{"formula": "Zr4N3", "sg": "R3m", "case": "(0001) plane strained biaxially by +1.6%, remaining dimensions unchanged", "xc": "DFT-LDA", "remark": "doubtful: the average over energy may be far from the value at the Fermi level itself, and can even change the other way", "DOS within ~0.2 eV of EF [states/eV per atom]": 0.680}
{"formula": "Ta5V3", "sg": "P4/mmm", "xc": "r2SCAN+rVV10", "power reflection coefficient at 589 nm [%]": 44.61, "refractive index at 589 nm": 2.869, "k at 589 nm": 2.398, "refractive index at 193 nm": 1.401, "k at 193 nm": 2.833}
{"formula": "In2BAl2P5", "sg": "I-4m2", "xc": "MACE-MPA-0 (machine-learned potential)", "atomic volume [A^3/atom]": 20.9}
{"formula": "WSc6O12", "sg": "R-3", "case": "under biaxial strain of -1.2% in the (0001) plane", "xc": "DFT (r2SCAN)", "remark": "doubtful", "conduction-band effective mass [m₀]": 4.19}